DFT results

Calculations on Na2InAlTe4 (space group I-4) with r2SCAN meta-GGA yield an atomic volume of 36.1 Å^3/atom.
Calculations on EuCd2P2 (space group P-3m1) with r2SCAN meta-GGA yield an atomic volume of 23.1 Å^3/atom.